First-principles data

formula; symmetry; method; calculated bandgap [eV]
In7P3As4; No. 160; GAM; 0.18